{"compound": "Si5C4Ge", "space_group": "Cm", "system": "neutral C vacancy (site 2 of 2), 30-atom cell", "method": "GGA-PBE", "average DOS within approximately ±0.4 eV of the Fermi level [states/eV per atom]": 0.117}
{"compound": "rock-salt TiC", "system": "bismuth replacing titanium, 1 in 16", "method": "r²SCAN", "average DOS within approximately ±0.4 eV of the Fermi level [states/eV per atom]": 0.191}
{"compound": "NbMoN2", "space_group": "P-6m2", "system": "neutral Nb vacancy, 48-atom cell", "method": "r²SCAN", "average DOS within approximately ±0.4 eV of the Fermi level [states/eV per atom]": 0.455}
{"compound": "Mg14MoGa", "space_group": "Amm2, #38", "system": "neutral hydrogen in an interstitial position, 32-atom cell", "method": "r²SCAN", "average DOS within approximately ±0.4 eV of the Fermi level [states/eV per atom]": 0.480}
{"compound": "LaPd2In", "space_group": "P6_3/mmc, #194", "method": "GGA-PBE", "average DOS within approximately ±0.4 eV of the Fermi level [states/eV per atom]": 0.522}
{"compound": "CoNi3Si4", "space_group": "R3, #146", "system": "platinum replacing cobalt, 1 in 4", "method": "r²SCAN", "average DOS within approximately ±0.4 eV of the Fermi level [states/eV per atom]": 0.314}
{"compound": "Ag3O4", "space_group": "P21/c", "system": "Au substituting for Ag (site 2 of 2), 16.7% Au", "method": "RPBE", "average DOS within approximately ±0.4 eV of the Fermi level [states/eV per atom]": 0.412}
{"compound": "TiW", "space_group": "Pm-3m, #221", "method": "PW91", "average DOS within approximately ±0.4 eV of the Fermi level [states/eV per atom]": 1.481}
{"compound": "SnGe6Si", "space_group": "P3m1", "method": "MS2", "average DOS within approximately ±0.4 eV of the Fermi level [states/eV per atom]": 0.063}
{"compound": "Si6C5Ge", "space_group": "P1, #1", "system": "neutral antisite carbon on the silicon sublattice (site 3 of 6), 36-atom cell", "method": "GGA-PBEsol", "average DOS within approximately ±0.4 eV of the Fermi level [states/eV per atom]": 0.091}
{"compound": "InAu2BiSb2", "space_group": "R3m", "system": "neutral Sb vacancy (10-fold site), 24-atom cell", "method": "GGA-PBE", "average DOS within approximately ±0.4 eV of the Fermi level [states/eV per atom]": 0.447}
{"compound": "NbW2SnS8", "space_group": "P-6m2, #187", "method": "rev-vdW-DF2", "average DOS within approximately ±0.4 eV of the Fermi level [states/eV per atom]": 0.258}
{"compound": "WVSe4", "system": "two-dimensional (2D) nanosheet", "method": "r²SCAN", "remark": "doubtful", "average DOS within approximately ±0.4 eV of the Fermi level [states/eV per atom]": 0.259, "spin polarisation near the Fermi level [%]": -42.33}
{"compound": "TiMoS2Se2", "space_group": "P3m1", "system": "P substituting for Se (next to 3 Ti), 1 in 8", "method": "r²SCAN+rVV10", "average DOS within approximately ±0.4 eV of the Fermi level [states/eV per atom]": 0.199}
{"compound": "ZrMo2N3", "space_group": "Cmc21", "method": "DFT-LDA", "average DOS within approximately ±0.4 eV of the Fermi level [states/eV per atom]": 0.317}
{"compound": "lacunar spinel Mo4GaS8", "space_group": "F-43m, #216", "system": "tungsten replacing molybdenum, 1 in 8", "method": "GGA-PBE", "remark": "doubtful", "average DOS within approximately ±0.4 eV of the Fermi level [states/eV per atom]": 0.366, "spin polarisation near the Fermi level [%]": -22.84}
{"compound": "Nb2CN", "space_group": "P-3m1, #164", "method": "SCAN", "average DOS within approximately ±0.4 eV of the Fermi level [states/eV per atom]": 0.368}
{"compound": "Ti2GaAs3", "space_group": "P-6m2", "system": "neutral Ti vacancy, 24-atom cell", "method": "GGA-PBEsol", "average DOS within approximately ±0.4 eV of the Fermi level [states/eV per atom]": 0.517}
{"compound": "SrInAl2As", "space_group": "P3m1, #156", "system": "phosphorus replacing arsenic, 1 in 6", "method": "LAK", "average DOS within approximately ±0.4 eV of the Fermi level [states/eV per atom]": 0.341}
{"compound": "Si2CGe", "space_group": "P3m1", "system": "N substituting for C (site 3 of 4), 1 in 12", "method": "GFN1-xTB (tight binding)", "average DOS within approximately ±0.4 eV of the Fermi level [states/eV per atom]": 0.155}
{"compound": "WMo2C3", "space_group": "P-6m2, #187", "system": "neutral hydrogen in an interstitial position, 24-atom cell", "method": "optB88-vdW", "average DOS within approximately ±0.4 eV of the Fermi level [states/eV per atom]": 0.174}
{"compound": "bcc Ta", "experiment": "shear modulus 70 GPa, Young's modulus 185 GPa (bcc, 293 K), C11 267 GPa (bcc), C12 157.4 GPa (single crystal, 298 K), C44 82 GPa (single crystal, 300 K)", "method": "rev-vdW-DF2", "average DOS within approximately ±0.4 eV of the Fermi level [states/eV per atom]": 1.284, "isotropic shear modulus μ (Hill approximation) [GPa]": 65.59, "Young's modulus E in the Hill approximation [GPa]": 177.2, "elastic tensor component C11 [GPa]": 272.5, "elastic tensor component C12 [GPa]": 160.1, "elastic tensor component C44 [GPa]": 72.73}
{"compound": "ordered SnTe0.25S1.25Se0.5", "system": "two-dimensional (2D) nanosheet", "method": "GGA-PBEsol", "remark": "doubtful", "average DOS within approximately ±0.4 eV of the Fermi level [states/eV per atom]": 0.118}
{"compound": "HfTi2NiSi4", "space_group": "Pm, #6", "method": "r²SCAN", "average DOS within approximately ±0.4 eV of the Fermi level [states/eV per atom]": 0.524}
{"compound": "InBNSb", "space_group": "P3m1, #156", "system": "under -1.2% of biaxial strain in the (0001) plane (on the ordered crystal's own axes)", "method": "GGA-PBEsol", "average DOS within approximately ±0.4 eV of the Fermi level [states/eV per atom]": 0.154}
{"compound": "MnP-type PtSi", "system": "silver replacing platinum, 25% Ag", "method": "r²SCAN", "average DOS within approximately ±0.4 eV of the Fermi level [states/eV per atom]": 0.296}
{"compound": "SnHgSeTe", "space_group": "Pm", "system": "In substituting for Hg (next to 1 Se and 5 Te), under -1.6% of biaxial strain in the (100) plane ({100} on the underlying tetragonal axes), 1 in 8", "method": "rVV10", "average DOS within approximately ±0.4 eV of the Fermi level [states/eV per atom]": 0.348}
{"compound": "ScTaSe2Te2", "space_group": "P3m1, #156", "system": "bismuth replacing tellurium (next to 3 Ta), 12.5% Bi", "method": "r²SCAN+rVV10", "average DOS within approximately ±0.4 eV of the Fermi level [states/eV per atom]": 0.456}
{"compound": "CdZrNi2In", "space_group": "Cmmm, #65", "method": "r²SCAN", "average DOS within approximately ±0.4 eV of the Fermi level [states/eV per atom]": 0.582}
{"compound": "Ti2ZrSSe5", "space_group": "P3m1, #156", "method": "DFT-LDA", "average DOS within approximately ±0.4 eV of the Fermi level [states/eV per atom]": 0.286}
{"compound": "InAg3O2", "space_group": "R-3m, #166", "system": "nickel replacing indium, 1 in 4", "method": "r²SCAN", "average DOS within approximately ±0.4 eV of the Fermi level [states/eV per atom]": 0.181, "spin polarisation near the Fermi level [%]": -62.75, "total spin magnetic moment of the cell [μ_B]": 0.893, "largest atomic spin magnetic moment [μ_B]": 0.787}
{"compound": "ordered PtGe0.5Si0.5", "space_group": "Pm, #6", "system": "gold replacing platinum (site 2 of 8), 1 in 16", "method": "GGA-PBEsol", "average DOS within approximately ±0.4 eV of the Fermi level [states/eV per atom]": 0.281}